DFT results

r2SCAN run on Ba3SrGe2 in P21/m, (100) surface (remark: on (100), with the saddle 0.01 eV below the gas) finished: kinetic barrier to dissociative adsorption of NH3 gas with the r2SCAN meta-GGA = 0.00 eV